At the r²SCAN, for the best-conducting or the mean polarisation level, Ca3YO4 (space group R-3m) shows a lowest plasmon energy (best-conducting or mean polarization) of 2.27 eV. According to r²SCAN, for the best-conducting or the mean polarisation, RbMoO3 (space group Pm-3m) has a lowest plasmon energy (best-conducting or mean polarization) of 2.04 eV. At the r²SCAN, for the best-conducting or the mean polarisation level, Tb12P3Se10 (space group P-1) (remark: above a zero of ε1 at 1.92 eV that is too damped to count) shows a lowest plasmon energy (best-conducting or mean polarization) of 17.11 eV. At the r²SCAN, for the best-conducting or the mean polarisation level, δ′-LiAl3 (space group Pm-3m) shows a lowest plasmon energy (best-conducting or mean polarization) of 14.81 eV. At the r²SCAN+rVV10, for the best-conducting or the mean polarisation level, Na3SnBi2 (space group Cmcm) shows a lowest plasmon energy (best-conducting or mean polarization) of 3.58 eV. According to r²SCAN, for the best-conducting or the mean polarisation, 1T-tantalum diselenide (space group P-3m1) (remark: above a zero of ε1 at 2.48 eV that is too damped to count) has a lowest plasmon energy (best-conducting or mean polarization) of 21.31 eV. At the r²SCAN, for the best-conducting or the mean polarisation level, Cu5Te4 (space group P3m1) (wavelength: 633, thickness: 10) (remark: above a zero of ε1 at 1.44 eV that is too damped to count) shows a lowest plasmon energy (best-conducting or mean polarization) of 15.34 eV. At the PBEsol, for the best-conducting or the mean polarisation level, NaSc2ZrO2N2 (space group R-3m) (wavelength: 633, thickness: 10) shows a lowest plasmon energy (best-conducting or mean polarization) of 1.55 eV and a threshold energy for interband transitions to give ε″ = 1 (most conductive or averaged polarisation) of 1.68 eV. According to r²SCAN, for the best-conducting or the mean polarisation, Al20Si4P15 (space group Pmma) (remark: above a zero of ε1 at 1.02 eV that is too damped to count) has a lowest plasmon energy (best-conducting or mean polarization) of 17.11 eV. At the PBEsol, for the best-conducting or the mean polarisation level, Ba5Tl3 (space group P63/mcm) (wavelength: 555, thickness: 10) (remark: above a zero of ε1 at 0.42 eV that is too damped to count) shows a lowest plasmon energy (best-conducting or mean polarization) of 5.63 eV. At the r²SCAN, for the best-conducting or the mean polarisation level, Tb3ThC2 (space group R-3m) (remark: above a zero of ε1 at 1.69 eV that is too damped to count) shows a lowest plasmon energy (best-conducting or mean polarization) of 13.66 eV. At the r²SCAN, for the best-conducting or the mean polarisation level, Cu9Al3Sn (space group P-43m) shows a lowest plasmon energy (best-conducting or mean polarization) of 15.27 eV. According to r²SCAN, for the best-conducting or the mean polarisation, Na2Zn17 (space group R-3m) has a lowest plasmon energy (best-conducting or mean polarization) of 11.56 eV. At the r²SCAN, for the best-conducting or the mean polarisation level, Mn2Cu4Ga9 (space group P-3m1) shows a lowest plasmon energy (best-conducting or mean polarization) of 14.53 eV. According to r²SCAN, for the best-conducting or the mean polarisation, Fe2BiO (space group I41/amd) (remark: above a zero of ε1 at 0.74 eV that is too damped to count) has a lowest plasmon energy (best-conducting or mean polarization) of 13.07 eV. According to r²SCAN, for the best-conducting or the mean polarisation, MgCu2HgSn2 (space group P-4m2) has a lowest plasmon energy (best-conducting or mean polarization) of 12.42 eV. According to r²SCAN, for the best-conducting or the mean polarisation, K3PtAu3 (space group Cmcm) (remark: above a zero of ε1 at 1.31 eV that is too damped to count) has a lowest plasmon energy (best-conducting or mean polarization) of 6.16 eV. According to r²SCAN, for the best-conducting or the mean polarisation, TbNi4Au (space group F-43m) (remark: above a zero of ε1 at 0.64 eV that is too damped to count) has a lowest plasmon energy (best-conducting or mean polarization) of 10.58 eV. According to r²SCAN, for the best-conducting or the mean polarisation, Ti4N5 (space group I4/m) has a lowest plasmon energy (best-conducting or mean polarization) of 1.21 eV. At the r²SCAN, for the best-conducting or the mean polarisation level, Si7C8P (space group F-43m) shows a lowest plasmon energy (best-conducting or mean polarization) of 1.48 eV. At the r²SCAN, for the best-conducting or the mean polarisation level, Sc6CrS8 (space group I4/mmm) (remark: above a zero of ε1 at 2.02 eV that is too damped to count) shows a lowest plasmon energy (best-conducting or mean polarization) of 19.62 eV. According to r²SCAN, for the best-conducting or the mean polarisation, Sr2Te5Br2 (space group Cmcm) has a lowest plasmon energy (best-conducting or mean polarization) of 3.92 eV. At the r²SCAN, for the best-conducting or the mean polarisation level, YTiN2 (space group R-3m) (remark: above a zero of ε1 at 1.97 eV that is too damped to count) shows a lowest plasmon energy (best-conducting or mean polarization) of 14.07 eV. According to r²SCAN, for the best-conducting or the mean polarisation, tantalum triselenide (TaSe3) (space group P21/m) (wavelength: 633, thickness: 10) (remark: above a zero of ε1 at 0.68 eV that is too damped to count) has a lowest plasmon energy (best-conducting or mean polarization) of 21.28 eV.